compound, space group, functional, elastic constant (C44) [GPa], elastic constant (C55) [GPa], elastic constant (C66) [GPa], elastic constant (C14) [GPa], elastic constant (C15) [GPa], elastic constant (C16) [GPa]
lanthanum yttrium oxide (La₃Y₁₃O₂₄), "P1, no. 1", DFT (r2SCAN), 62.5, 56.5, 56.3, -0.3, -0.4, -0.3